Calculated properties

Q: What does HSEsol give for the (100) tetragonal AgAu2Mn surface (I-4m2) (thickness t = 8.0 Å)?
A: The work function is 4.47 eV.

Q: What does DFT-PBEsol give for the (001) orthorhombic Sn2RuY surface (Cmcm) (thickness t = 11.0 Å)?
A: The work function is 4.06 eV.

Q: What does DFT-r2SCAN give for the (10-10) hexagonal WSc6Sb2 surface (P-62m) (thickness t = 13.1 Å)?
A: The work function is 3.08 eV.

Task: estimate the DFT-r2SCAN result for the (010) orthorhombic CuY2Ge6 surface (Amm2) (thickness t = 8.0 Å).
Answer: work function 4.14 eV

Q: What does DFT-r2SCAN give for the (100) orthorhombic TiW2HfO8 surface (Imm2) (thickness t = 10.1 Å)?
A: The work function is 4.11 eV.

Q: What does optPBE-vdW give for the (11-20) trigonal VTaN surface (P3m1) (thickness t = 7.5 Å)?
A: The work function is 3.95 eV.

Task: estimate the OFR2 result for the (110) tetragonal ZnLaSi surface (I4_1md) (thickness t = 7.5 Å).
Answer: work function 3.31 eV

Task: estimate the DFT-PBEsol result for the (001) orthorhombic YAsTe surface (Pnma) (thickness t = 6.0 Å).
Answer: work function 4.34 eV

Task: estimate the DFT-HSE06 result for the (10-10) hexagonal Al3ZnSc3Si2 surface (P-62m) (thickness t = 11.6 Å).
Answer: work function 3.29 eV

Task: estimate the DFT-r2SCAN result for a slab model of the (001) surface of In2ZnSc (~7 Å slab cut parallel to {0001} of the hexagonal parent structure, with Mg occupying the outermost In sites).
Answer: work function 3.72 eV

Measurements on Ta (phase not stated) find a work function of 4.1 eV (value at 0 K).
Q: What does DFT-PBEsol give for the (0001) surface of Ta (P63/mmc) (9.3 Å film)?
A: The work function is 3.38 eV.

Task: estimate the DFT-HSE06 result for a slab model of the (100) surface of PdSc3O (thickness ≈ 9 Å, indices referred to the ordered cell, Bi substituted for the outermost Sc).
Answer: work function 4.11 eV

Task: estimate the DFT (LDA) result for the (10-11) surface of trigonal dititanium nitride (Ti2N) (P-31m) (thickness t = 12.9 Å).
Answer: work function 2.94 eV

Q: What does DFT-r2SCAN give for the (100) surface of AgIn8 (I4/mmm) (19.6 Å film)?
A: The work function is 3.98 eV.

Q: What does DFT-r2SCAN give for the (110) surface of IrRh2Ni2Al5 (P4/mmm) (6.2 Å film)?
A: The work function is 4.86 eV.

Task: estimate the DFT-r2SCAN result for the (110) orthorhombic Sc5Si2Te2 surface (Cmce) (thickness t = 12.9 Å).
Answer: work function 3.84 eV